Relaxed structures from a DFT study of interstitial H near the interface of Si2N2O on Si(001)

They can include metastable forms and reference structures, such as a clean host or a free molecule. Learned potentials proposed many of the starting structures, and made any amorphous part.

A periodic cell (H9N50O25Si161, charge +1), relaxed in r2SCAN:
245
Lattice="11.5491 0 0 0 11.5491 0 -0.0578 0.2343 28.0609" pbc="T T T"
O 7.362 7.471 0.114
N 11.324 0.236 0.18
N 3.499 3.335 0.369
Si 9.489 3.915 0.721
Si 6.539 11.483 0.68
Si 1.379 0.334 0.902
Si 5.1 3.701 0.926
Si 5.898 7.628 0.875
Si 1.363 7.768 0.918
Si 9.698 0.101 0.992
Si 10.477 7.811 0.996
Si 2.072 4.026 1.146
Si 1.897 9.81 2.042
Si 5.815 1.812 2.106
Si 9.621 5.874 2.081
Si 5.965 9.644 2.103
Si 5.586 5.709 2.192
Si 9.524 2.068 2.252
Si 9.757 9.677 2.255
Si 1.669 2.09 2.416
Si 1.92 5.983 2.372
Si 7.645 5.817 3.447
Si 3.898 9.761 3.376
Si 3.806 1.921 3.482
Si 7.623 1.994 3.591
Si 11.47 5.778 3.6
Si 7.787 9.622 3.572
Si 0.093 9.75 3.618
Si 11.356 2.046 3.744
Si 3.826 5.932 3.692
Si 3.828 0.05 4.88
Si 3.831 3.883 4.865
Si 7.67 3.942 4.895
Si 7.682 7.708 4.911
Si 11.532 7.769 4.917
Si 3.865 7.903 4.911
Si 7.698 11.587 4.908
Si 11.51 0.079 5.011
Si 11.473 3.951 5.05
Si 5.756 0.07 6.25
Si 5.741 3.943 6.243
Si 1.925 0.077 6.29
Si 9.577 0.052 6.332
Si 1.927 3.9 6.267
Si 9.539 3.941 6.336
Si 1.924 7.791 6.267
Si 5.767 7.812 6.292
Si 9.602 7.755 6.294
Si 1.923 2.002 7.646
Si 5.76 2.018 7.603
Si 1.94 5.833 7.605
Si 5.732 5.851 7.624
Si 1.899 9.705 7.649
Si 9.578 2.001 7.662
Si 9.584 5.847 7.685
Si 5.761 9.734 7.654
Si 9.573 9.682 7.68
Si 3.847 2.031 8.988
Si 7.654 2.016 9.008
Si 11.529 2.009 8.987
Si 0.01 5.812 8.973
Si 3.825 5.83 9.003
Si 7.642 5.847 9.014
Si 3.831 9.724 9.011
Si 7.653 9.73 9.046
Si 11.529 9.696 9.01
Si -0.018 0.101 10.349
Si 0.004 7.732 10.315
Si 3.831 7.765 10.321
Si 7.633 7.774 10.346
Si 3.844 0.135 10.358
Si 7.652 0.128 10.4
Si -0.005 3.909 10.385
Si 3.829 3.918 10.404
Si 7.649 3.918 10.398
Si 9.603 7.739 11.615
Si 9.613 0.109 11.707
Si 1.913 0.169 11.704
Si 9.604 3.933 11.737
Si 5.718 7.731 11.706
Si 1.923 7.774 11.678
Si 5.727 0.131 11.776
Si 1.9 3.938 11.792
Si 5.735 3.888 11.794
Si 9.592 9.66 12.93
Si 1.929 9.753 12.945
Si 5.694 9.678 12.989
Si 9.602 2.005 13.131
Si 5.746 5.821 13.114
Si 1.931 5.901 13.112
Si 9.562 5.886 13.054
Si 1.952 2.019 13.22
Si 5.725 2.014 13.258
Si 7.658 9.54 14.218
Si -0.009 9.813 14.217
Si 3.778 9.699 14.349
Si 11.491 6.078 14.363
Si -0.023 2.363 14.475
Si 3.856 5.807 14.512
Si 7.672 5.78 14.472
Si 7.731 1.946 14.551
Si 3.803 2 14.728
Si 7.653 11.365 15.604
H 11.416 1.233 15.697
Si 7.592 7.743 15.743
Si 3.782 7.803 15.726
Si -0.02 8.043 15.708
Si 7.817 3.898 15.914
Si 0.003 4.322 15.864
Si 3.808 11.446 15.913
Si 3.817 4.017 16.098
Si 11.417 11.175 16.082
Si 9.539 8.194 16.94
Si 5.844 10.691 16.919
Si 1.88 7.864 17.11
Si 5.648 8.174 17.079
Si 5.9 3.673 17.246
Si 9.299 11.063 17.228
Si 9.727 4.416 17.335
Si 1.824 4.658 17.349
Si 1.887 11.071 17.307
O 9.302 0.975 18.014
N 1.963 9.427 18.02
N 1.7 6.31 18.052
N 9.06 9.546 18.092
H 10.114 3.311 18.238
N 6.092 2.193 18.27
O 5.319 7.263 18.442
O 1.487 3.495 18.475
Si 9.774 6.56 18.504
N 1.935 0.656 18.615
N 6.313 4.694 18.639
Si 6.154 0.497 18.748
N 8.258 7.116 19.127
Si 1.732 2.208 19.428
Si 5.505 5.977 19.444
Si 8.86 1.45 19.498
Si 6.654 3.262 19.517
Si 8.28 8.809 19.524
N 4.858 11.21 19.623
Si 3.32 0.344 19.74
Si 1.121 6.552 19.714
N 11.023 7.032 19.67
Si 1.663 9.445 19.72
N 7.505 0.472 19.882
N 3.38 2.056 19.962
N 8.258 3.013 19.965
N 4.112 5.133 20.012
H 7.921 6.623 19.95
O 6.804 9.37 19.95
O 0.073 9.639 20.014
O 10.139 1.161 20.447
N 2.105 7.904 20.372
N 2.513 10.632 20.627
Si 4.128 3.409 20.679
Si 10.845 8.399 20.742
N 1.348 5.298 20.794
O 6.269 6.476 20.849
Si 5.508 10.005 20.776
N 0.818 2.481 20.942
O 5.721 3.112 20.852
N 9.223 8.769 20.971
Si 3.005 5.465 21.266
N 4.723 8.585 21.455
Si 7.499 0.332 21.605
Si 10.855 2.06 21.6
Si 8.445 3.265 21.689
O 10.057 3.492 21.784
Si 1.348 3.889 21.804
Si 3.076 8.123 21.842
N 3.066 3.868 21.892
N 6.031 11.136 22.002
H 7.704 4.442 22.12
Si 5.907 7.449 22.133
O -0.015 8.215 22.203
Si 2.422 10.778 22.304
N 8.722 10.975 22.345
N 8.046 1.77 22.49
N 3.049 6.572 22.541
Si 8.683 9.292 22.51
O 3.616 0.191 22.713
N 7.16 8.485 22.767
O 1.072 11.418 22.862
N 2.599 9.261 23.014
Si 5.133 0.328 23.231
N 10.755 1.422 23.223
Si 9.142 0.715 23.421
N 5.17 2.04 23.394
N 0.805 4.253 23.445
H 6.05 2.535 23.452
N 5.379 6.383 23.481
H 6.769 8.835 23.644
Si 11.101 8.079 23.766
Si 0.813 1.084 23.908
O 7.944 6.061 23.869
N 10.535 6.5 23.937
N 9.732 9.124 23.936
N 2.199 2.123 23.971
Si 3.775 5.969 24.016
Si 3.874 2.606 24.317
Si 11.316 5.1 24.427
N 3.492 4.312 24.459
Si 6.528 5.962 24.625
Si 1.886 3.676 24.687
Si 2.196 9.366 24.671
Si 9.21 5.946 24.825
N 5.395 11.352 24.825
N 0.878 8.223 24.866
N 8.517 11.567 24.912
N 9.87 4.354 25.017
H 1.79 10.707 24.97
H 5.211 10.404 25.128
O 6.548 4.458 25.226
Si 9.201 10.036 25.3
N 3.21 6.788 25.425
O 0.562 0.716 25.468
O 6.435 7.102 25.791
O 3.456 9.301 25.763
N 0.674 5.529 25.875
Si 1.512 6.983 25.889
N 4.123 2.073 25.983
Si 5.409 0.966 26.084
O 8.068 9.193 26.122
N 6.853 1.949 26.153
O 8.923 6.69 26.243
N 9.787 1.742 26.33
O 10.407 10.494 26.3
Si 8.251 0.982 26.377
N 1.626 3.235 26.35
Si 9.755 3.437 26.449
Si 10.972 0.483 26.557
Si 6.868 3.618 26.605
Si 7.701 7.702 26.615
Si 3.552 7.944 26.669
Si 2.938 2.431 27.158
Si 0.791 4.421 27.266
N 8.362 3.886 27.368
N 1.989 7.668 27.406
O 5.442 11.646 27.47
O 5.774 4.239 27.581
H 10.021 8.19 27.644
N 10.78 3.989 27.699
O 4.719 8.021 27.747
O 2.407 1.01 27.801
N 8.139 0.287 28.013

A periodic cell (H9N50O25Si161, charge +1), relaxed in r2SCAN:
245
Lattice="11.5491 0 0 0 11.5491 0 -0.0578 0.2343 28.0609" pbc="T T T"
O 7.358 7.474 0.099
N 11.327 0.228 0.166
N 3.502 3.338 0.36
Si 9.49 3.903 0.716
Si 6.535 11.476 0.661
Si 1.384 0.333 0.89
Si 5.106 3.702 0.914
Si 5.891 7.638 0.856
Si 1.372 7.779 0.901
Si 9.7 0.092 0.983
Si 10.483 7.803 0.979
Si 2.077 4.024 1.148
Si 1.902 9.81 2.037
Si 5.814 1.805 2.089
Si 9.625 5.866 2.067
Si 5.965 9.643 2.094
Si 9.525 2.055 2.245
Si 5.585 5.712 2.171
Si 9.76 9.665 2.243
Si 1.673 2.081 2.409
Si 1.927 5.987 2.357
Si 7.646 5.809 3.431
Si 3.902 9.751 3.371
Si 3.812 1.907 3.473
Si 7.622 1.977 3.579
Si 11.476 5.77 3.586
Si 7.79 9.608 3.561
Si 0.094 9.74 3.609
Si 11.36 2.033 3.735
Si 3.831 5.922 3.681
Si 3.837 3.871 4.854
Si 7.672 3.928 4.879
Si 7.686 7.693 4.901
Si 11.537 7.756 4.907
Si 3.872 7.888 4.906
Si 3.833 11.586 4.875
Si 7.702 11.57 4.9
Si 11.514 0.066 5.004
Si 11.48 3.94 5.035
Si 5.747 3.925 6.234
Si 5.762 11.596 6.245
Si 1.93 0.059 6.283
Si 1.933 3.881 6.256
Si 9.543 3.923 6.319
Si 9.607 7.736 6.285
Si 1.929 7.772 6.26
Si 5.774 7.789 6.289
Si 9.581 11.582 6.324
Si 1.928 1.984 7.637
Si 5.767 1.996 7.594
Si 1.945 5.812 7.597
Si 5.74 5.826 7.623
Si 1.904 9.684 7.643
Si 9.585 1.983 7.651
Si 9.591 5.824 7.673
Si 5.768 9.71 7.652
Si 9.58 9.661 7.672
Si -0.014 1.984 8.979
Si 3.854 2.006 8.977
Si 7.662 1.99 8.998
Si 0.016 5.781 8.965
Si 3.829 5.799 8.998
Si 7.656 5.812 9.011
Si -0.014 9.673 9.005
Si 3.836 9.697 9.006
Si 7.663 9.703 9.043
Si 3.845 0.109 10.349
Si 0.01 7.701 10.304
Si 3.834 7.734 10.317
Si 7.652 7.74 10.34
Si -0.012 11.626 10.346
Si 7.668 0.102 10.392
Si 0.001 3.88 10.382
Si 3.826 3.886 10.401
Si 7.669 3.882 10.399
Si 9.619 7.702 11.618
Si 1.92 0.143 11.702
Si 9.62 3.87 11.748
Si 1.923 7.733 11.673
Si 5.731 7.695 11.69
Si 9.622 11.635 11.713
Si 5.736 0.107 11.756
Si 1.902 3.879 11.796
Si 5.742 3.86 11.777
Si 9.627 9.63 12.924
Si 1.911 9.718 12.927
Si 9.581 5.834 13.044
Si 5.72 9.648 12.959
Si 1.928 5.848 13.099
Si 5.757 5.789 13.105
Si 1.896 1.975 13.239
Si 5.737 1.988 13.241
Si 9.664 1.96 13.166
Si 7.681 9.521 14.197
Si 0.004 9.787 14.25
Si 3.791 9.641 14.291
Si 11.5 5.96 14.372
Si 7.745 1.92 14.521
Si 3.857 5.772 14.495
Si 7.687 5.753 14.459
Si -0.018 2.019 14.674
Si 3.796 1.966 14.683
Si -0.02 7.965 15.648
Si 7.675 11.349 15.586
Si 7.611 7.725 15.721
Si 3.794 7.773 15.709
Si 0.006 4.166 15.843
Si 3.846 11.391 15.841
Si 7.833 3.868 15.897
Si 11.427 11.46 15.903
Si 3.818 3.979 16.083
Si 9.565 8.196 16.9
Si 5.869 10.664 16.897
Si 1.858 7.823 17.052
Si 5.666 8.154 17.052
Si 1.849 10.972 17.108
Si 5.911 3.659 17.221
Si 9.374 11.097 17.168
Si 9.747 4.396 17.32
Si 1.804 4.639 17.314
H 2.615 1.395 17.752
O 9.325 0.986 18.007
N 1.7 6.289 18.028
N 1.905 9.417 17.954
N 9.113 9.567 18.047
N 6.095 2.178 18.264
H 10.095 3.329 18.285
N 2.127 0.762 18.402
O 5.33 7.258 18.429
O 1.497 3.509 18.507
Si 9.778 6.56 18.457
N 6.316 4.681 18.623
Si 6.197 0.481 18.722
N 8.272 7.132 19.094
Si 5.527 5.976 19.424
Si 8.884 1.458 19.485
Si 1.729 2.312 19.542
Si 6.66 3.253 19.5
Si 8.313 8.829 19.474
N 11.029 7.03 19.639
N 4.895 11.211 19.623
Si 3.391 0.369 19.72
Si 1.125 6.557 19.68
Si 1.64 9.45 19.654
N 7.535 0.47 19.872
H 7.944 6.657 19.93
O 6.831 9.378 19.919
N 3.378 2.075 19.982
N 8.259 3.012 19.965
N 4.13 5.14 20.012
O 0.064 9.636 19.995
N 2.122 7.928 20.324
O 10.167 1.191 20.444
N 2.411 10.742 20.508
Si 4.149 3.437 20.693
Si 10.844 8.386 20.715
O 5.731 3.108 20.844
N 1.355 5.322 20.79
O 6.285 6.479 20.832
Si 5.555 10.002 20.765
N 9.229 8.776 20.943
N 0.811 2.514 20.997
Si 3.016 5.49 21.249
N 4.738 8.596 21.43
Si 7.522 0.337 21.592
Si 10.832 2.085 21.63
Si 8.431 3.273 21.685
O 10.042 3.517 21.796
Si 1.35 3.942 21.838
Si 3.086 8.14 21.799
N 3.067 3.895 21.887
N 6.058 11.137 21.993
H 7.679 4.443 22.114
Si 5.92 7.451 22.113
O -0.014 8.192 22.174
Si 2.394 10.827 22.214
N 8.747 10.983 22.33
N 8.053 1.773 22.487
N 3.057 6.601 22.522
Si 8.697 9.297 22.484
O 3.627 0.22 22.565
N 7.17 8.493 22.742
O 1.07 11.465 22.824
N 2.581 9.311 22.924
Si 5.118 0.343 23.183
N 10.75 1.441 23.241
Si 9.14 0.716 23.425
N 5.163 2.054 23.365
H 6.054 2.527 23.448
N 0.815 4.281 23.464
N 5.386 6.387 23.461
H 6.783 8.84 23.621
Si 11.108 8.076 23.739
Si 0.818 1.1 23.908
O 7.947 6.061 23.853
N 10.536 6.504 23.939
N 9.744 9.127 23.911
N 2.209 2.133 23.962
Si 3.781 5.985 24.002
Si 3.885 2.619 24.312
N 3.502 4.325 24.444
Si 11.322 5.119 24.454
Si 6.53 5.959 24.61
Si 2.205 9.381 24.6
Si 1.901 3.684 24.689
Si 9.207 5.942 24.817
N 0.906 8.225 24.812
N 5.337 11.366 24.782
H 1.799 10.718 24.915
N 8.505 11.555 24.901
N 9.878 4.355 25.015
H 5.176 10.413 25.08
O 6.554 4.453 25.209
Si 9.206 10.029 25.281
N 3.217 6.79 25.415
O 0.577 0.714 25.463
O 3.475 9.301 25.678
O 6.433 7.099 25.774
N 0.667 5.559 25.897
Si 1.521 7.004 25.877
N 4.13 2.086 25.974
Si 5.404 0.963 26.061
N 6.854 1.941 26.128
O 8.075 9.181 26.098
O 8.913 6.677 26.236
N 9.789 1.732 26.306
N 1.631 3.252 26.343
O 10.416 10.49 26.272
Si 8.251 0.974 26.368
Si 9.759 3.427 26.442
Si 10.977 0.477 26.546
Si 6.87 3.61 26.59
Si 7.698 7.697 26.603
Si 3.561 7.972 26.635
Si 2.942 2.44 27.153
Si 0.792 4.43 27.273
N 8.364 3.869 27.357
N 1.999 7.717 27.378
O 5.452 11.627 27.435
O 5.774 4.231 27.561
H 10.024 8.181 27.627
N 10.783 3.974 27.692
O 4.729 8.063 27.71
O 2.408 1.015 27.782
N 8.14 0.281 27.998

A periodic cell (H9N50O25Si161, net moment 1 μB), relaxed in r2SCAN:
245
Lattice="11.5491 0 0 0 11.5491 0 -0.0578 0.2343 28.0609" pbc="T T T"
O 7.355 7.471 0.111
N 11.326 0.23 0.173
N 3.501 3.33 0.357
Si 9.491 3.91 0.726
Si 6.537 11.482 0.68
Si 1.383 0.329 0.897
Si 5.101 3.698 0.923
Si 5.892 7.628 0.875
Si 1.365 7.767 0.915
Si 9.7 0.097 0.992
Si 10.481 7.807 0.99
Si 2.079 4.021 1.146
Si 1.903 9.808 2.037
Si 5.818 1.811 2.104
Si 9.626 5.871 2.077
Si 5.963 9.645 2.1
Si 5.589 5.706 2.188
Si 9.528 2.062 2.251
Si 9.759 9.673 2.251
Si 1.676 2.084 2.411
Si 1.927 5.981 2.367
Si 7.649 5.817 3.442
Si 3.902 9.76 3.375
Si 3.812 1.921 3.483
Si 7.627 1.992 3.588
Si 11.477 5.779 3.595
Si 7.789 9.622 3.567
Si 0.098 9.751 3.611
Si 11.364 2.043 3.737
Si 3.831 5.931 3.691
Si 3.837 0.049 4.881
Si 3.839 3.884 4.868
Si 7.679 3.942 4.891
Si 7.688 7.708 4.908
Si -0.007 7.771 4.911
Si 3.874 7.902 4.912
Si 7.705 11.585 4.907
Si 11.52 0.078 5.008
Si 11.485 3.949 5.04
Si 5.752 3.943 6.244
Si 1.934 0.078 6.289
Si 5.765 0.067 6.251
Si 9.587 0.054 6.328
Si 1.934 3.901 6.266
Si 9.553 3.94 6.326
Si 1.932 7.793 6.264
Si 5.777 7.808 6.294
Si 9.614 7.759 6.284
Si 1.932 2.003 7.644
Si 5.773 2.015 7.602
Si 1.948 5.836 7.601
Si 5.747 5.848 7.628
Si 1.911 9.706 7.646
Si 9.595 2.003 7.657
Si 9.605 5.85 7.667
Si 5.773 9.729 7.656
Si 9.589 9.682 7.671
Si -0.007 2.011 8.99
Si 3.859 2.032 8.984
Si 7.671 2.016 9.004
Si 0.021 5.815 8.973
Si 3.831 5.827 9.002
Si 7.673 5.841 9.001
Si -0.007 9.701 9.011
Si 3.842 9.721 9.011
Si 7.673 9.727 9.041
Si 0.02 7.736 10.316
Si 3.839 7.762 10.322
Si 7.672 7.764 10.335
Si -0.003 0.105 10.356
Si 3.854 0.134 10.353
Si 7.68 0.126 10.393
Si 0.01 3.915 10.386
Si 3.828 3.916 10.402
Si 7.684 3.922 10.389
Si 9.63 7.735 11.629
Si 9.63 0.116 11.72
Si 1.931 0.182 11.708
Si 9.627 3.904 11.746
Si 5.75 7.712 11.674
Si 1.933 7.771 11.688
Si 5.749 0.138 11.753
Si 1.907 3.918 11.798
Si 5.755 3.916 11.753
Si 5.745 9.664 12.936
Si 9.641 9.663 12.941
Si 1.926 9.764 12.942
Si 9.585 5.864 13.048
Si 5.757 5.827 13.11
Si 1.937 5.885 13.111
Si 1.902 2.014 13.242
Si 5.767 2.045 13.205
Si 9.675 1.994 13.166
Si 7.687 9.534 14.203
Si 3.828 9.674 14.276
Si 0.02 9.819 14.274
Si 11.503 5.992 14.38
Si 7.752 1.957 14.522
Si 3.86 5.837 14.517
Si 7.689 5.775 14.461
Si 3.841 2.09 14.641
Si -0.015 2.07 14.686
Si 7.672 11.378 15.568
Si 4.192 11.52 15.642
Si 7.609 7.739 15.73
Si 3.773 7.841 15.741
Si -0.029 7.993 15.66
Si 7.828 3.897 15.906
Si 0.005 4.201 15.855
Si 11.358 11.515 15.898
Si 3.823 4.045 16.098
H 2.826 11.304 16.503
Si 9.556 8.223 16.911
Si 5.934 10.655 16.935
Si 1.826 7.865 17.087
Si 5.664 8.155 17.069
Si 5.904 3.677 17.226
Si 9.333 11.118 17.17
Si 9.739 4.423 17.325
Si 1.796 4.649 17.331
Si 1.516 11.076 17.417
O 9.275 1.004 18.01
N 1.677 6.31 18.04
N 1.815 9.449 18.02
N 9.091 9.593 18.061
N 6.082 2.195 18.264
H 10.076 3.354 18.29
O 5.314 7.258 18.439
O 1.484 3.513 18.5
Si 9.767 6.584 18.468
N 6.31 4.693 18.634
Si 6.149 0.506 18.738
N 1.852 0.658 18.654
N 8.254 7.154 19.094
Si 1.697 2.225 19.447
Si 5.499 5.97 19.434
Si 8.843 1.46 19.495
Si 6.638 3.262 19.51
Si 8.29 8.846 19.489
N 4.839 11.213 19.598
Si 3.293 0.338 19.722
Si 1.107 6.55 19.696
N 11.014 7.046 19.658
Si 1.636 9.436 19.74
N 7.49 0.48 19.885
N 3.352 2.048 19.948
H 7.909 6.668 19.917
O 6.804 9.387 19.932
N 8.236 3.017 19.978
N 4.102 5.13 20.002
O 0.063 9.656 20.081
O 10.121 1.171 20.449
N 2.106 7.899 20.359
N 2.515 10.62 20.623
Si 4.108 3.404 20.66
Si 10.828 8.388 20.748
O 5.697 3.105 20.842
N 1.332 5.308 20.794
O 6.266 6.471 20.84
Si 5.5 10.008 20.752
N 0.792 2.494 20.956
N 9.21 8.777 20.959
Si 2.994 5.464 21.252
N 4.722 8.584 21.44
Si 7.485 0.333 21.601
Si 10.83 2.068 21.607
Si 8.418 3.264 21.696
O 10.03 3.496 21.801
Si 1.331 3.902 21.805
Si 3.076 8.119 21.829
N 3.049 3.865 21.877
N 6.014 11.134 21.987
H 7.671 4.435 22.135
Si 5.904 7.446 22.12
O -0.03 8.177 22.204
Si 2.414 10.773 22.3
N 8.705 10.975 22.345
N 8.029 1.766 22.498
N 3.051 6.57 22.529
Si 8.673 9.291 22.5
O 3.603 11.732 22.723
N 7.155 8.479 22.761
O 1.063 11.419 22.85
N 2.588 9.253 23.002
Si 5.124 0.322 23.225
N 10.742 1.418 23.224
Si 9.127 0.711 23.422
N 5.16 2.034 23.383
H 6.04 2.529 23.439
N 0.798 4.259 23.448
N 5.376 6.381 23.473
H 6.77 8.816 23.645
Si 11.091 8.07 23.767
Si 0.804 1.081 23.901
O 7.941 6.059 23.868
N 9.727 9.124 23.926
N 2.189 2.121 23.963
Si 3.772 5.966 24.006
N 10.524 6.495 23.952
Si 3.866 2.6 24.308
N 3.488 4.308 24.447
Si 11.31 5.099 24.438
Si 6.522 5.961 24.62
Si 1.881 3.674 24.683
Si 2.19 9.357 24.661
Si 9.2 5.934 24.832
N 5.398 11.35 24.817
N 0.873 8.215 24.862
N 8.509 11.561 24.913
N 9.865 4.345 25.021
H 1.782 10.697 24.956
H 5.223 10.401 25.122
O 6.547 4.457 25.224
Si 9.197 10.032 25.294
N 3.207 6.784 25.416
O 0.56 0.708 25.46
O 3.454 9.296 25.748
O 6.429 7.104 25.783
N 0.67 5.527 25.881
Si 1.51 6.979 25.888
N 4.12 2.067 25.972
Si 5.41 0.965 26.078
N 6.854 1.948 26.145
O 8.068 9.184 26.114
O 8.909 6.676 26.249
N 9.786 1.734 26.323
N 1.624 3.232 26.345
O 10.407 10.488 26.29
Si 8.249 0.977 26.378
Si 9.754 3.427 26.453
Si 10.971 0.475 26.553
Si 6.869 3.616 26.603
Si 7.694 7.698 26.615
Si 3.551 7.942 26.662
Si 2.938 2.428 27.152
Si 0.792 4.414 27.27
N 8.362 3.877 27.369
N 1.991 7.668 27.4
O 5.444 11.646 27.462
O 5.772 4.237 27.574
H 10.021 8.186 27.639
N 10.781 3.978 27.699
O 4.72 8.024 27.736
O 2.406 1.005 27.788
N 8.138 0.284 28.008

A periodic cell (H9N50O25Si161, charge -1), relaxed in r2SCAN:
245
Lattice="11.5491 0 0 0 11.5491 0 -0.0578 0.2343 28.0609" pbc="T T T"
O 7.355 7.476 0.104
N 11.324 0.234 0.168
N 3.499 3.334 0.357
Si 9.492 3.913 0.72
Si 6.535 11.486 0.674
Si 1.379 0.334 0.892
Si 5.099 3.699 0.922
Si 5.89 7.629 0.867
Si 1.363 7.767 0.91
Si 9.698 0.099 0.985
Si 10.476 7.808 0.992
Si 2.072 4.023 1.139
Si 1.897 9.809 2.037
Si 5.816 1.811 2.105
Si 9.623 5.87 2.08
Si 5.961 9.645 2.097
Si 9.526 2.063 2.25
Si 5.585 5.709 2.187
Si 9.757 9.676 2.25
Si 1.671 2.086 2.411
Si 1.921 5.979 2.365
Si 7.645 5.813 3.446
Si 3.897 9.759 3.376
Si 3.807 1.918 3.484
Si 7.625 1.99 3.591
Si 11.474 5.774 3.599
Si 7.786 9.619 3.567
Si 0.093 9.749 3.615
Si 11.361 2.042 3.742
Si 3.825 5.927 3.689
Si 3.829 0.046 4.884
Si 3.834 3.881 4.87
Si 7.673 3.938 4.898
Si 7.683 7.704 4.908
Si 11.536 7.765 4.916
Si 3.865 7.897 4.91
Si 7.699 11.582 4.91
Si 11.513 0.075 5.013
Si 11.477 3.947 5.05
Si 1.928 0.072 6.297
Si 5.758 0.062 6.255
Si 1.93 3.894 6.273
Si 5.744 3.937 6.25
Si 9.543 3.935 6.339
Si 9.605 7.749 6.293
Si 1.926 7.785 6.272
Si 5.767 7.803 6.29
Si 9.579 11.596 6.335
Si 5.766 2.01 7.611
Si 1.941 5.828 7.615
Si 5.738 5.847 7.631
Si 1.924 1.996 7.656
Si 9.583 1.995 7.669
Si 9.588 5.843 7.688
Si 1.9 9.698 7.658
Si 5.763 9.72 7.656
Si 9.578 9.672 7.681
Si -0.017 2 9.002
Si 3.852 2.023 8.996
Si 7.66 2.006 9.019
Si 0.01 5.799 8.984
Si 3.83 5.82 9.012
Si 7.65 5.832 9.022
Si 3.835 9.714 9.019
Si 7.656 9.719 9.045
Si 11.529 9.692 9.021
Si 0.004 7.723 10.323
Si 3.827 7.755 10.335
Si 3.844 0.123 10.368
Si 7.672 0.108 10.402
Si 11.519 0.091 10.368
Si -0.013 3.902 10.402
Si 3.83 3.909 10.416
Si 7.682 3.908 10.414
Si 7.645 7.763 10.35
Si 9.61 7.726 11.635
Si 9.607 0.144 11.742
Si 1.913 0.169 11.712
Si 5.726 7.725 11.709
Si 1.917 7.761 11.7
Si 5.743 0.132 11.768
Si 9.617 3.849 11.785
Si 1.9 3.898 11.799
Si 5.753 3.874 11.788
Si 9.619 9.666 12.927
Si 9.58 5.845 13.044
Si 5.699 9.68 12.985
Si 1.901 9.751 12.957
Si 5.757 5.81 13.111
Si 1.925 5.867 13.115
Si 1.944 2.003 13.235
Si 9.819 1.972 13.24
Si 5.771 2.008 13.261
Si 7.673 9.547 14.205
Si 3.774 9.708 14.339
Si -0.017 9.821 14.273
Si 11.49 6.001 14.385
Si 7.816 1.938 14.479
Si 3.861 5.8 14.508
Si 7.689 5.77 14.467
Si 3.833 1.993 14.691
Si 0.322 2.035 14.981
Si 7.661 11.384 15.582
Si 7.604 7.746 15.725
Si 3.78 7.807 15.712
Si -0.015 7.999 15.666
Si 7.832 3.871 15.891
Si -0.004 4.236 15.87
Si 3.791 11.461 15.904
H 1.585 2.02 15.961
Si 11.412 11.44 15.965
Si 3.807 3.997 16.077
Si 9.559 8.212 16.91
Si 5.844 10.698 16.877
Si 1.866 7.873 17.087
Si 5.654 8.18 17.053
Si 5.898 3.673 17.209
Si 9.353 11.103 17.163
Si 9.732 4.422 17.328
Si 1.796 4.663 17.326
Si 1.815 11.102 17.253
O 9.285 0.995 18.003
N 1.708 6.323 18.046
N 1.931 9.443 17.993
N 9.091 9.578 18.06
N 6.083 2.195 18.259
H 10.083 3.351 18.287
O 5.319 7.273 18.431
O 1.5 3.529 18.506
Si 9.763 6.575 18.47
N 1.922 0.655 18.613
N 6.306 4.695 18.62
Si 6.152 0.495 18.712
N 8.256 7.147 19.108
Si 1.727 2.21 19.405
Si 5.502 5.98 19.416
Si 8.847 1.456 19.479
Si 6.638 3.265 19.497
Si 8.294 8.843 19.479
N 4.855 11.215 19.602
Si 3.311 0.345 19.705
Si 1.117 6.564 19.684
N 11.02 7.05 19.65
Si 1.663 9.457 19.688
N 7.493 0.478 19.873
H 7.919 6.667 19.936
O 6.812 9.383 19.942
N 3.37 2.054 19.963
N 8.237 3.015 19.965
N 4.107 5.142 19.999
O 0.083 9.663 20.031
O 10.117 1.169 20.448
N 2.104 7.916 20.357
N 2.527 10.63 20.615
Si 4.114 3.416 20.655
Si 10.847 8.409 20.719
Si 5.505 10.014 20.743
O 5.707 3.123 20.841
N 1.335 5.321 20.79
O 6.263 6.474 20.834
N 0.805 2.491 20.936
N 9.227 8.793 20.946
Si 2.997 5.476 21.244
N 4.724 8.594 21.44
Si 7.487 0.338 21.586
Si 10.843 2.072 21.586
Si 8.426 3.267 21.676
O 10.038 3.499 21.789
Si 1.338 3.904 21.779
Si 3.072 8.132 21.815
N 3.055 3.879 21.876
N 6.021 11.136 21.988
H 7.686 4.439 22.122
Si 5.905 7.455 22.105
O -0.025 8.206 22.19
Si 2.419 10.779 22.284
N 8.706 10.981 22.34
N 8.03 1.774 22.489
N 3.05 6.582 22.525
Si 8.68 9.297 22.482
O 3.605 11.73 22.741
N 7.166 8.477 22.751
O 1.068 11.42 22.848
N 2.59 9.261 22.998
Si 5.131 0.323 23.22
N 10.747 1.426 23.213
Si 9.13 0.721 23.406
N 5.168 2.035 23.386
H 6.044 2.538 23.403
N 0.802 4.261 23.436
N 5.378 6.389 23.469
H 6.778 8.821 23.631
Si 11.095 8.08 23.747
Si 0.805 1.087 23.888
O 7.943 6.063 23.865
N 10.53 6.502 23.936
N 9.728 9.129 23.919
N 2.195 2.123 23.961
Si 3.772 5.975 23.993
Si 3.87 2.607 24.297
N 3.491 4.315 24.444
Si 11.314 5.104 24.421
Si 6.523 5.969 24.612
Si 2.19 9.366 24.65
Si 1.885 3.677 24.667
Si 9.207 5.947 24.822
N 5.406 11.354 24.817
N 0.873 8.222 24.852
N 8.516 11.572 24.906
N 9.868 4.356 25.015
H 1.777 10.701 24.96
H 5.214 10.408 25.123
O 6.546 4.468 25.225
Si 9.2 10.04 25.282
N 3.205 6.787 25.413
O 0.558 0.721 25.452
O 3.453 9.301 25.745
O 6.433 7.111 25.779
N 0.662 5.538 25.875
Si 1.507 6.987 25.877
N 4.121 2.074 25.968
Si 5.41 0.972 26.07
N 6.854 1.955 26.146
O 8.072 9.195 26.113
O 8.916 6.69 26.24
N 9.785 1.744 26.326
N 1.626 3.243 26.335
O 10.407 10.495 26.285
Si 8.25 0.983 26.369
Si 9.755 3.438 26.445
Si 10.97 0.483 26.544
Si 6.869 3.623 26.599
Si 7.699 7.707 26.606
Si 3.548 7.945 26.653
Si 2.936 2.435 27.143
Si 0.791 4.424 27.257
N 8.363 3.888 27.365
N 1.986 7.672 27.395
O 5.44 11.655 27.46
O 5.775 4.239 27.577
H 10.019 8.185 27.64
N 10.782 3.986 27.695
O 4.715 8.023 27.733
O 2.402 1.014 27.785
N 8.136 0.288 28.004
